DFT results

When Sr4Mn3Ge3O15 in P63/m is calculated with r2SCAN+U, the unsigned quadrupole coupling constant (QCC) of Ge is 20.0 MHz and the Ge NQR frequency ν_NQR (highest line) is 3.32 MHz.